{"formula": "regular Al–O bond in the interfacial region of Al₂O₃ on 4H-SiC(0001)", "case": "1.3 Å into the amorphous Al2O3 from interface 1, the Si face, (0001), of 4H-SiC against Al2O3, total charge 0, reaction: among the atoms of Al-O + HF, a step that breaks O-H and forms O-H", "xc": "r2SCAN", "remark": "one path at one site in one model; not checked against measurements", "E_FS − E_IS [eV]": 0.39}
{"formula": "near-interface O vacancy in Al₂O₃/GaN(0001)", "case": "1.1 Å into the amorphous Al2O3 from interface 2, the N face, (000-1), of GaN against Al2O3, total charge +2, reaction: among the atoms of H in the O vacancy + H on a nearby anion, a step that breaks N-H, Al-H, Al-O, Al-H and Al-O and forms N-Al, Al-H, Al-H and O-H", "xc": "HISS", "remark": "one path at one site in one model; not checked against measurements", "E_FS − E_IS [eV]": -0.13}
{"formula": "near-interface N vacancy in HfO₂/GaN(0001)", "case": "1.5 Å into the GaN from interface 1, the Ga face, (0001), of GaN against HfO2, total charge +2, reaction: H in the N vacancy → the vacancy + H on a nearby anion", "xc": "HISS", "remark": "one path at one site in one model; an end point may not be fully relaxed; the path dips below its start; the reactants have a lower arrangement; the products have a lower arrangement; not checked against measurements", "E_FS − E_IS [eV]": 1.24}
{"formula": "Si dangling bond back-bonded to three O atoms near the interface of SiO₂ on the polar (0001) and (000-1) faces of 4H-SiC", "case": "4.6 Å into the amorphous SiO2 from interface 1, the Si face, (0001), of 4H-SiC against SiO2, total charge 0, reaction: Si• + H2S → Si-SH + H", "xc": "RPBE", "remark": "one path at one site in one model; not checked against measurements", "E_FS − E_IS [eV]": 0.45}
{"formula": "vacant O site near the interface of orthorhombic-phase HfO₂(100) on amorphous SiO₂", "case": "5.8 Å into the orthorhombic HfO2 from interface 1, total charge 0, reaction: among the atoms of the O vacancy + H2, a step that breaks Hf-H and forms Hf-H and Hf-H", "xc": "r²SCAN+rVV10", "remark": "one path at one site in one model; the start was held apart, and is no minimum; not checked against measurements", "E_FS − E_IS [eV]": -0.88}
{"formula": "regular Hf-O bond near the interface of HfO2/nitrided SiO2 on Si(001)", "case": "1.1 Å into the amorphous SiO2 from interface 2, the first interface of SiO2 with HfO2, total charge 0, reaction: Hf-O + HF → Hf-F + H-O", "xc": "HISS", "remark": "one path at one site in one model; may include a change elsewhere in the stack; not checked against measurements", "E_FS − E_IS [eV]": 1.74}
{"formula": "an O vacancy near the interface of amorphous Al2O3 on amorphous SiO2", "case": "6.1 Å into the amorphous SiO2 from interface 1, total charge 0, reaction: among the atoms of Si-Si + a free H atom, a step that forms Si-H", "xc": "r²SCAN+rVV10", "remark": "one path at one site in one model; may include a change elsewhere in the stack; the start is hardly a minimum; not checked against measurements", "E_FS − E_IS [eV]": -3.40}
{"formula": "O vacancy in the vicinity of the a-SiO₂/a-Y₂O₃ interface", "case": "1.3 Å into the amorphous Y2O3 from interface 1, total charge 0, reaction: among the atoms of the O vacancy + H2, a step that breaks Y-O, Y-H, Y-O and Y-H and forms Y-H, Y-O, Y-H and Y-H", "xc": "HSE06", "remark": "one path at one site in one model; an end point may not be fully relaxed; the path dips below its end; not checked against measurements", "E_FS − E_IS [eV]": 0.12}
{"formula": "In dangling-bond defect (two In–P back bonds, one In–O) in the interfacial region of Al₂O₃ on In-terminated InP(001)", "case": "0.4 Å into the InP from interface 2, the lower cation-terminated (001) face of InP against Al2O3, total charge +1, reaction: In-H + H in a bond of the channel → bare In + H2", "xc": "HISS", "remark": "one path at one site in one model; the atom ends bonded to another, not bare; the bonds that change differ from those named; the reactants have a lower arrangement; not checked against measurements", "E_FS − E_IS [eV]": -0.83}